First-principles data

| Crystal | Functional | Remark | log10 of the forward rate constant in s⁻¹ at 200 °C | log10 of the forward rate constant in s⁻¹ at 300 °C | log10 of the forward rate constant in s⁻¹ at 400 °C | log10 of the reverse rate constant in s⁻¹ at 300 °C, per site at unit coverages |
|---|---|---|---|---|---|---|
| elementary step CCHCHCC* + * → CHCC* + CHC* on Mo(111) | harmonic transition-state theory on RPBE//rev-vdW-DF2 | a much lower path may exist | 0.6 | 2.9 | 4.5 | -1.1 |
| elementary step CH2CH(O)CHC* + * → CHCH(O)CHC* + H* on Ir(111) | harmonic transition-state theory on rev-vdW-DF2 | this method missed its lab check on barriers | 6.4 | 7.6 | 8.4 | 9.5 |